crystal  space group  case  functional  remark  result
Cd3Hg2S2Te3  #160  -  HISS  -  calculated band gap 0.28 eV
MoW3S6  #6  -  r²SCAN  -  volume 16.7 Å³ per atom
MoWO6  #99  neutral V_Mo center, 32-atom supercell  r²SCAN  doubtful: the cell's symmetry or starting geometry may have kept it from a lower structure  mean outward shift of the defect site's first shell of neighbours -0.400 Å; largest shift of a host atom 1.691 Å
BaAg2Zn2  #139  -  r²SCAN  -  density of states within about 0.4 eV of the Fermi level 0.467 states/eV per atom
AgCu2Cl4  #111  neutral V_Cu center, 28-atom supercell  HSEsol  doubtful: the cells may be in different spin or electronic states, so their differences needn't come from the stated change  largest spin moment on one atom 0.632 μB
Ge3Si3C4  #5  Sn_Si center (site 3 of 3), 1 of 15 replaced  PBEsol  -  density of states within about 0.4 eV of the Fermi level 0.147 states/eV per atom
TiMo3S2Te6  #6  Bi_Mo center (next to 2 S and 4 Te), 1 of 6 replaced  SOGGA11  -  density of states within about 0.4 eV of the Fermi level 0.617 states/eV per atom
TaWMo2N4  #5  neutral C_i center, 24-atom supercell  LAK  -  density of states within about 0.4 eV of the Fermi level 0.384 states/eV per atom